Computed values

| Formula | Symmetry | System | Functional | Result |
|---|---|---|---|---|
| CaMgCu2Al2(201) | Cmmm | - | PBEsol | E_surf 1.1 J m⁻² |
| Bi2Mo5O18 | C2 | (001) surface | HSE06, as a correction to r²SCAN+rVV10 | ionisation energy calculated with HSE06 9.82 eV; E_vac − E_C (HSE06) 6.46 eV |
| LiSc7Al(NH)(NH2)3F20 | P1 | - | r²SCAN | hole self-trapping energy 1.66 eV; separation between the STH level and the top of the valence band 3.21 eV |
| Cs2AuI5 | I4mm | - | HSE06 | calculated minimum vertical gap between the valence and conduction bands 1.20 eV |